Computed values

| Compound | Symmetry | Case | Method | Result |
|---|---|---|---|---|
| orthorhombic RbSc$_{2}$Cl$_{7}$ | Cmmm | (001)-plane biaxial strain: +3%, cell clamped out of plane | r²SCAN | lowest optical phonon at the zone centre (negative if imaginary) 33.78 cm⁻¹; mean electronic relative permittivity 3.366; long-wavelength refractive index (mean over directions) 1.835 |
| monoclinic La$_{2}$Se$_{3}$ | C2/m | - | PBEsol | lowest optical phonon at the zone centre (negative if imaginary) 51.28 cm⁻¹ |
| NiAs-type BaO | P63/mmc | - | LDA | lowest optical phonon at the zone centre (negative if imaginary) 88.07 cm⁻¹ |
| orthorhombic CuSi$_{2}$P$_{3}$ | Imm2 | - | r²SCAN | lowest optical phonon at the zone centre (negative if imaginary) 97.47 cm⁻¹; mean lattice thermal conductivity at 300 K 29.74 W/(m K); mean lattice thermal conductivity at 300 K with a single isotope of each element 30.23 W/(m K) |